DFT results

Q: What does PBE+D3(BJ) give for a neutral vacancy on the Se sublattice (VSe) (site 3 of 3) in As<sub>2</sub>Se<sub>3</sub> (C2/m) (supercell size: 30 atoms)?
A: The average nearest-neighbor outward relaxation at the defect site is -0.110 Å and the displacement d<sub>max</sub> of the most displaced host atom is 0.357 Å.

Task: estimate the DFT (PBEsol) result for a neutral vacancy on the Ni sublattice (VNi) in NiTi<sub>2</sub> (Fm-3m) (supercell size: 24 atoms).
Answer: average nearest-neighbor outward relaxation at the defect site -0.091 Å and displacement d<sub>max</sub> of the most displaced host atom 0.091 Å

Task: estimate the DFT (PBEsol) result for a neutral Li vacancy (6-fold site) in Li2ZrWO6 (R3) (40-atom cell).
Answer: average nearest-neighbor outward relaxation at the defect site 0.119 Å and displacement d<sub>max</sub> of the most displaced host atom 0.139 Å

Q: What does DFT (r2SCAN) give for a neutral vacancy on the Si sublattice (VSi) in hexagonal MoSi<sub>2</sub> (supercell size: 27 atoms)?
A: The average nearest-neighbor outward relaxation at the defect site is -0.040 Å and the displacement d<sub>max</sub> of the most displaced host atom is 0.172 Å.